RuCuZn2 (1 1 0) [Fm-3m], 4.2 Å thick by N12 -> computed E_g 0.00 eV
Mn2Fe3Ni3 [P4mm] by HSE03 -> computed E_g 0.00 eV
ε-Ti2N (1 1 0) [P42/mnm], 6.9 Å thick by HSE06 hybrid DFT -> computed E_g 0.00 eV
LaPdAuIn (11-20) [R3m], 7.1 Å thick by r2SCAN meta-GGA -> computed E_g 0.00 eV
ZrAl2Si (1 0 0) [I4/mmm], 3.8 Å thick by r2SCAN+rVV10 -> computed E_g 0.00 eV
Ta2W, (110) surface slab, ≈9-Å-thick layer, film plane {611} in the underlying cubic frame, outermost W exchanged for Mo by DFT-LDA -> computed E_g 0.00 eV
CdHgS2 (10-10) [R-3m], 7.1 Å thick by HSEsol -> computed E_g 1.16 eV
ZrTiB [Cm] by HISS -> computed E_g 0.00 eV